Crystal; Symmetry; Functional; Remark; Result
Ni2MoO6; P42/mnm; r2SCAN+U; -; "maximum local moment m_max 1.10 Bohr magnetons; magnetisation μ_0M 0.00 T; FM stabilisation energy against the most favourable competing order -9 meV per magnetic atom"
SrCoMnN2; Cc; r²SCAN; -; "maximum local moment m_max 2.55 Bohr magnetons; magnetisation μ_0M 0.00 T"
Mn2Fe3F13; Cmmm; r2SCAN+U; -; "maximum local moment m_max 4.08 Bohr magnetons; magnetisation μ_0M 0.00 T; FM stabilisation energy against the most favourable competing order -98 meV per magnetic atom"
Mn3FeV2F12; P2; r2SCAN+U; -; "maximum local moment m_max 4.26 Bohr magnetons; magnetisation μ_0M 0.68 T; FM stabilisation energy against the most favourable competing order -10 meV per magnetic atom"
black dioptase (CuSiO3); -; r2SCAN+U+rVV10; -; "maximum local moment m_max 0.71 Bohr magnetons; magnetisation μ_0M 0.00 T; FM stabilisation energy against the most favourable competing order -14 meV per magnetic atom"
TiMoPt2; P21/m; r²SCAN; -; "maximum local moment m_max 0.49 Bohr magnetons; magnetisation μ_0M 0.00 T; magnitude of the spin polarization at the Fermi level 0.00 %; FM stabilisation energy against the most favourable competing order -18 meV per magnetic atom"
Y2Mn3Al; R-3m; r²SCAN; -; "maximum local moment m_max 3.91 Bohr magnetons; magnetisation μ_0M 0.00 T; magnitude of the spin polarization at the Fermi level 0.00 %; FM stabilisation energy against the most favourable competing order -138 meV per magnetic atom"
VCr2C2; Cmcm; r²SCAN; -; "maximum local moment m_max 1.83 Bohr magnetons; magnetisation μ_0M 0.00 T; magnitude of the spin polarization at the Fermi level 0.00 %; FM stabilisation energy against the most favourable competing order -117 meV per magnetic atom"
Mg2MnWN4; P-1; r²SCAN; the magnetic order is undecided; "maximum local moment m_max 2.13 Bohr magnetons; magnetisation μ_0M 0.31 T; magnitude of the spin polarization at the Fermi level 85 %"
Ru3Te5; Cmc21; r2SCAN+rVV10; the magnetic order is undecided; "maximum local moment m_max 0.42 Bohr magnetons; magnetisation μ_0M 0.01 T; magnitude of the spin polarization at the Fermi level 13 %; FM stabilisation energy against the most favourable competing order 1 meV per magnetic atom"
Fe2ScSbS5; C2/m; HSE06+D3; -; "maximum local moment m_max 3.51 Bohr magnetons; magnetisation μ_0M 0.00 T; FM stabilisation energy against the most favourable competing order -42 meV per magnetic atom"
Cr2Ga3Si; P2; r²SCAN; -; "maximum local moment m_max 3.29 Bohr magnetons; magnetisation μ_0M 0.03 T; magnitude of the spin polarization at the Fermi level 3 %"